Simulation summary

(10$\bar{1}$0) hexagonal MgSc$_2$B$_6$ surface (#191), 14.0-Å-thick slab by WC → density of states within about 0.2 eV of the Fermi level 0.240 states/eV per atom
orthorhombic Hf$_2$TaNbGe$_2$ (#71) by r2SCAN → density of states within about 0.2 eV of the Fermi level 0.417 states/eV per atom
WPt$_2$Ni, (100) surface slab, ~10 Å thick ({110} of the parent tetragonal lattice), outermost Ni replaced by Co by r2SCAN → density of states within about 0.2 eV of the Fermi level 0.686 states/eV per atom, spin polarisation near the Fermi level -5.02 %, largest spin moment on one atom 2.064 μB
Ca2Ni2Ge, (100) film, about 9 Å thick (on the ordered crystal's own axes), with Sr for the outermost Ca by HSE06 (remark: doubtful) → density of states within about 0.2 eV of the Fermi level 0.473 states/eV per atom